Within transition-state theory on optB88-vdW//r2SCAN+rVV10, the reaction [C2H3O2]* + HfCpCl3 → Cl* + [C2H3O2]Hf(C5H5)Cl2* (HfCpCl3 = trichloro(cyclopentadienyl)hafnium) at a full inhibitor layer of acetic acid (bound by AcOH → C2H3O2* + ½ H2; 7.6 per nm²) on bare Ru(0001) (1.57 nm² cell, gas at 10 Pa) (remark: not checked against measurements; a higher saddle may lie on the way; a product has no bond to the surface, and might desorb; with estimated vibrations) is found to have a log10(k_−1/s⁻¹) for the reverse step at 250 °C of -14.9.
The reaction HfCl4 → HfCl3* + Cl* at a full inhibitor layer of butyl(dimethylamino)dimethylsilane (bound by SiMe2(nBu)(NMe2) → SiC8H20N* + ½ H2; 2.0 per nm²) on bare W(110) (1.48 nm² cell, gas at 10 Pa) was studied in transition-state theory on optB88-vdW//r2SCAN+rVV10 (remark: not checked against measurements; from a constrained structure, not a true saddle; the inhibitors move aside, over an unknown barrier; the top may be a constrained point on the way into the layer; with estimated vibrations), where its log10(k_−1/s⁻¹) for the reverse step at 250 °C equals 6.7 and its log10 of the one-way (forward) rate per site in s⁻¹ at 250 °C, with no reverse reaction equals 4.1.
Within transition-state theory on rev-vdW-DF2//r2SCAN+rVV10, the reaction [C6H5N]H* + MoO2Cl2 → [C6H5N]MoO2Cl* + HCl at a full inhibitor layer of aniline (bound by aniline → C6H6N* + ½ H2; 2.6 per nm²) on bare Mo(110) (1.54 nm² cell, gas at 10 Pa) (remark: not checked against measurements; with estimated vibrations) is found to have a log10(k_−1/s⁻¹) for the reverse step at 400 °C of 5.7, an Arrhenius activation energy of the gaseous product's desorption step, 400 °C of 0.40 eV, a log10 of the desorption rate constant of the gaseous product in s⁻¹ at 400 °C of 13.0 and a log10 of the reaction probability per surface collision at 400 °C of -10.5.
Within transition-state theory on r2SCAN+rVV10, the reaction O-H* + HfCl4 → O-HfCl3* + HCl at a full inhibitor layer of trimethoxy(propyl)silane (bound by Si(nPr)(OMe)3 + H* → SiC5H13O2* + CH4O; 1.8 per nm²) on O-terminated TiN(111) with 1 ML O on the sites of the next N layer and H on 1/3 of the O atoms (A = 1.62 nm², P = 10 Pa) (remark: not checked against measurements; an unconfirmed saddle; other bonds change too; with estimated vibrations) is found to have a log10(k_−1/s⁻¹) for the reverse step at 250 °C of 7.7.
Within transition-state theory on HSE06-D3(BJ)//r2SCAN+rVV10, the reaction F* + aniline → NHPh* + HF on amorphous Al2O3 with 7.2 F per nm² (1.11 nm² cell, gas at 10 Pa) (remark: r2SCAN+rVV10 missed its lab check on sticking probabilities; one patch of a glass that a learned potential made; the slab has a lower form) is found to have a log10(k_−1/s⁻¹) for the reverse step at 250 °C of 11.8 and a log10 of the reaction probability per surface collision at 250 °C of -7.0.
The reaction O-H* + Hf(MeCp)2Me(OMe) → O-Hf(MeCp)2Me* + MeOH (Hf(MeCp)2Me(OMe) = methoxo(methyl)bis(methylcyclopentadienyl)hafnium) at a full inhibitor layer of bis(dimethylamino)dimethylsilane (bound by SiMe2(NMe2)2 + H* → SiC4H12N* + C2H7N; 1.7 per nm²), less one molecule per cell, on amorphous HfO2 with 6.7 OH per nm² (1.19 nm² cell, gas at 10 Pa) was studied in transition-state theory on rev-vdW-DF2//r2SCAN+rVV10 (remark: not checked against measurements; a spectator ligand has slipped on or left its metal; one patch of a glass that a learned potential made; with estimated vibrations), where its log10(k_−1/s⁻¹) for the reverse step at 250 °C equals 10.7.
The reaction SiMe(NMe2)3 → SiC7H21N3(H)* (in which the surface's O-H bond parts, with what it took from the surface in brackets; SiMe(NMe2)3 = tris(dimethylamino)(methyl)silane) on amorphous SiO2 with 4.1 OH per nm² (1.45 nm² cell, gas at 10 Pa) was studied in transition-state theory on optB88-vdW//r2SCAN+rVV10 (remark: r2SCAN+rVV10 missed its lab check on sticking probabilities; one patch of a glass that a learned potential made; the reference surface relaxed to a lower form; the slab has a lower form), where its log10(k_−1/s⁻¹) for the reverse step at 250 °C equals 9.2.
Within transition-state theory on r2SCAN+rVV10, the reaction RuO4 → RuO3* + O* at a full inhibitor layer of 1-hexyne (bound by BuCCH → C6H9* + ½ H2; 6.1 per nm²) on clean (111) facet of Cu (A = 1.48 nm², P = 10 Pa) (remark: not checked against measurements; each molecule is taken to wait as the bound ion; from a constrained structure, not a true saddle; the inhibitors move aside, over an unknown barrier; the rate leaves out the wait in a deeper state, so may be far too fast; the top may be a constrained point on the way into the layer; with estimated vibrations) is found to have a log10(k_−1/s⁻¹) for the reverse step at 250 °C of -7.4 and a log10 of the reaction probability per surface collision at 250 °C of -4.4.
The reaction O-H* + RuO4 → O-RuO3(OH)* on Cu2O(100) with 5.6 bridging OH per nm² (a model of copper's native oxide) (1.43 nm² cell, gas at 10 Pa) was studied in transition-state theory on r2SCAN+rVV10 (remark: this method missed its lab check on sticking probabilities; a lower path may exist; a structure isn't fully relaxed; the path was followed in a higher electronic state), where its log10(k_−1/s⁻¹) for the reverse step at 250 °C equals 7.1.
Within transition-state theory on r2SCAN+rVV10, the reaction N-H* + SiPh(OMe)3 → N-SiPh(OMe)2* + MeOH (SiPh(OMe)3 = trimethoxy(phenyl)silane) on amorphous Si3N4 with 4.3 NH2 and 4.3 NH per nm² (1.16 nm² cell, gas at 10 Pa) (remark: this method missed its lab check on sticking probabilities; its edge-sharing tetrahedra may be unusually reactive; one patch of a glass that a learned potential made; the slab has a lower form) is found to have a log10(k_−1/s⁻¹) for the reverse step at 250 °C of 3.5 and a log10 of the reaction probability per surface collision at 250 °C of -10.7.
The reaction O-H* + Ru(dmbd)(CO)3 → O-Ru(CO)3(dmbd·H)* (Ru(dmbd)(CO)3 = tricarbonyl(2,3-dimethylbutadiene)ruthenium) on amorphous MoO3 with 4.1 × 10¹⁴ OH/cm² (model of Mo native oxide) (A = 1.46 nm², P = 10 Pa) was studied in transition-state theory on HSE06-D3(BJ)//r2SCAN+rVV10 (remark: r2SCAN+rVV10 missed its lab check on sticking probabilities; a lower path may exist; a structure isn't fully relaxed; its electronic state is in doubt; one patch of a glass that a learned potential made; the path was followed in a higher electronic state), where its log10(k_−1/s⁻¹) for the reverse step at 250 °C equals 6.1.